{"compound": "intermetallic LaAg4Al2", "system": "(100)-oriented film, roughly 10 angstroms thick, using the ordered phase's crystallographic axes", "method": "MS-B86bl", "remark": "doubtful", "N(E) within ~0.2 eV of EF [states/eV per atom]": 0.500}
{"compound": "tetragonal intermetallic Fe3Rh4Cu", "space_group": "No. 123", "system": "substitutional Ni on the Cu site (Ni_Cu), substitution level 1/4", "method": "PBEsol", "remark": "doubtful", "total spin moment per cell [Bohr magnetons]": 50.89}
{"compound": "cubic Zn4SSe3", "space_group": "No. 215", "system": "substitutional As on the S site (As_S), substitution level 1/4", "method": "LDA", "remark": "doubtful: it includes the strain energy of another functional's geometry", "energy of substitution [eV]": 2.38}
{"compound": "Cr3Si-type Mo3Al", "system": "substitutional Zn on the Al site (Zn_Al), substitution level 1/8", "method": "r²SCAN", "N(E) within ~0.4 eV of EF [states/eV per atom]": 0.410}
{"compound": "Ca2AuO2Cl", "space_group": "R-3m", "method": "HISS", "isotropic shear modulus μ (Hill approximation) [GPa]": 25.56, "VRH Young's modulus [GPa]": 67.94, "C11 [GPa]": 106.7, "C12 [GPa]": 53.31, "C13 [GPa]": 38.73, "C33 [GPa]": 121.5}
{"compound": "tetragonal In4P3As", "space_group": "No. 115", "system": "neutral vacant As site (Va_As), vs. pure elements, 32 atoms/cell", "method": "HSE06", "remark": "doubtful: it includes the strain energy of another functional's geometry", "formation enthalpy [eV]": 3.10}
{"compound": "monoclinic intermetallic Ag2Sn", "space_group": "No. 12", "system": "substitutional As on the Sn site (As_Sn), substitution level 1/12", "method": "LDA", "remark": "doubtful: it includes the strain energy of another functional's geometry", "energy of substitution [eV]": 0.20}
{"compound": "hexagonal Ni5Si (nickel silicide)", "space_group": "No. 189", "system": "(10-10) facet, film 7.3 angstroms in thickness", "method": "r²SCAN+rVV10", "N(E) within ~0.2 eV of EF [states/eV per atom]": 1.723}
{"compound": "tetragonal intermetallic V2Pd9Al", "space_group": "No. 123", "system": "substitutional Ta on the vanadium site (Ta_V), substitution level 1/8", "method": "PBEsol", "N(E) within ~0.4 eV of EF [states/eV per atom]": 0.749, "near-EF spin polarization [%]": 53.16, "total spin moment per cell [Bohr magnetons]": 5.25, "largest atomic spin magnetic moment [Bohr magnetons]": 0.992}
{"compound": "tetragonal SnGe2Si5", "space_group": "No. 121", "system": "substitutional Sb on the Si site (Sb_Si) (next to 4 Si), substitution level 1/25", "method": "r²SCAN", "a [Å]": 5.663, "c lattice constant [Å]": 11.30, "mean dopant-site bond length (CN = 4) [Å]": 2.574, "atomic volume change ΔΩ/Ω0 [%]": 1.396}
{"compound": "tetragonal La2Pd4Ge3As", "space_group": "No. 99", "system": "neutral vacant Ge site (Va_Ge) (site 3 of 3), vs. pure elements, 30 atoms/cell", "method": "HSE06", "remark": "doubtful: it includes the strain energy of another functional's geometry", "formation enthalpy [eV]": 2.14}
{"compound": "orthorhombic intermetallic Ba2AgIn7", "space_group": "No. 21", "system": "substitutional Mg on the In site (Mg_In) (site 1 of 5), substitution level 1/21", "method": "r²SCAN+SOC", "remark": "doubtful: it includes the strain energy of another functional's geometry", "energy of substitution [eV]": 0.23}
{"compound": "monoclinic Si7C5", "space_group": "No. 6", "system": "neutral Li interstitial (Li_i), 24-atom simulation cell", "method": "TM", "N(E) within ~0.4 eV of EF [states/eV per atom]": 0.144}
{"compound": "Bi4Sb2SeTe8", "system": "neutral Se-on-Sb antisite (Se_Sb) in a sheet, vs. pure elements, 30 atoms/cell", "method": "r²SCAN", "remark": "doubtful", "formation enthalpy [eV]": 1.20}
{"compound": "In3Ga2Al3As8", "space_group": "Cm", "system": "neutral Al-on-In antisite (site 2 of 3), 48-atom cell, from the pure elements", "method": "PET-OMAD-S (machine-learned potential)", "formation enthalpy [eV]": -0.59}
{"compound": "hexagonal intermetallic InGa4Bi", "space_group": "No. 191", "system": "(11-20) facet, film 11.8 angstroms in thickness", "method": "PBEsol", "average nearest-neighbor distance [Å]": 2.876, "separation of the film's two opposite outermost atomic planes [Å]": 9.674, "shortest interatomic distance d_min [Å]": 2.710}